With HSEsol, we obtain for wurtzite cadmium sulphide a calculated band gap of 2.0 eV. Measurements on it find a band gap of 2.45 eV (wurtzite, direct).
Calculations on FeNi₂Ge (P4/mmm) ((001) in-plane biaxial strain of -1%) with SevenNet-0 (machine-learned potential) (remark: not the ground state) yield a strain energy per atom of 1.031 meV/atom and an average in-plane stress (tensile positive) of -1.457 GPa.
With PBE, we obtain for ScZn₃ (P6₃/mmc) a calculated band gap of 0.0 eV.
With LDA, we obtain for Ti3Cr3S (Cm) a DOS within ~0.2 eV of E_F of 0.775 states/eV per atom.